[GGA-PBEsol] Sr₂SnSb₂ (space group Cmc2₁) (remark: doubtful: the gap is so narrow that the bands may be crossed or inverted): calculated lowest direct bandgap = 0.476 eV